Computed values

Sn5CdO6 in P4mm, on the lattice of Sn5ZnO6 by rev-vdW-DF2 (remark: doubtful: the gap is so narrow that the bands may be crossed or inverted) -> calculated minimum vertical band gap 0.950 eV